AFQMC on cohesion (with the RPA's size correction) gives clinopyroxene MgGeO₃ (No. 15) an auxiliary-field QMC cohesive energy E_coh of 5.18 eV/atom and a relative correlation contribution to the cohesive energy of 36.4 %.
AFQMC on cohesion (with the RPA's size correction) gives Sr2GeO4 (P-3m1) an auxiliary-field QMC cohesive energy E_coh of 5.278 eV/atom and a relative correlation contribution to the cohesive energy of 36 %.
AFQMC on cohesion (with the RPA's size correction) gives CuAlGeTe4 (I-4) an auxiliary-field QMC cohesive energy E_coh of 3.24 eV/atom and a relative correlation contribution to the cohesive energy of 53 %.
AFQMC on cohesion (with the RPA's size correction) gives PbGa2Br4 (Cmmm) an auxiliary-field QMC cohesive energy E_coh of 2.86 eV/atom and a relative correlation contribution to the cohesive energy of 44.2 %.
AFQMC on cohesion (with the RPA's size correction) gives Na₂CuAs (No. 63) an auxiliary-field QMC cohesive energy E_coh of 2.669 eV/atom and a relative correlation contribution to the cohesive energy of 54 %.
AFQMC on cohesion (with the RPA's size correction) predicts that CuAlSnSe₄ (No. 82) has an auxiliary-field QMC cohesive energy E_coh of 3.64 eV/atom and a relative correlation contribution to the cohesive energy of 46.1 %.
AFQMC on cohesion (with the RPA's size correction) gives CaAl₂As₂O₇ (No. 155) an auxiliary-field QMC cohesive energy E_coh of 5.39 eV/atom and a relative correlation contribution to the cohesive energy of 36.6 %.
AFQMC on cohesion (with the RPA's size correction) predicts that CsAsF₆ (No. 148) has an auxiliary-field QMC cohesive energy E_coh of 3.76 eV/atom and a relative correlation contribution to the cohesive energy of 39 %.
AFQMC on cohesion (with the RPA's size correction) predicts that Sr2SF2 (P-3m1) has an auxiliary-field QMC cohesive energy E_coh of 5.10 eV/atom and a relative correlation contribution to the cohesive energy of 25 %.
AFQMC on cohesion (with the RPA's size correction) predicts that ordered Mg₀.₅Cd₀.₅SiP₂ (No. 82) has an auxiliary-field QMC cohesive energy E_coh of 3.69 eV/atom and a relative correlation contribution to the cohesive energy of 45 %.
AFQMC on cohesion (with the RPA's size correction) predicts that ZnBeGe₂N₄ (No. 121) has an auxiliary-field QMC cohesive energy E_coh of 4.58 eV/atom and a relative correlation contribution to the cohesive energy of 45.8 %.
AFQMC on cohesion (with the RPA's size correction) predicts that AgZn₂BO₄ (No. 121) has an auxiliary-field QMC cohesive energy E_coh of 4.518 eV/atom and a relative correlation contribution to the cohesive energy of 37 %.